At the r2SCAN+rVV10 level, the band of the O-H stretch of OH bonded to Hf and Zn (one mode per cell) at the reacting site after the step Hf-O-H* + ZnEt2 → Hf-O-ZnEt* + C2H6 (earlier: HfCl4 binds at O-H and loses Cl as HCl, then H2O replaces the grafted group's Cl with OH, releasing HCl (three times)) on OH-terminated α-cristobalite SiO₂(101) with 4.9 single Si-OH groups per nm² (1.6 nm² cell) (remark: the product may have lower forms) shows an average length of the bonds undergoing the stretching vibration of 0.959 angstrom and a Cartesian force constant of the bonded pair projected onto the bond axis of 51.1 eV/Å².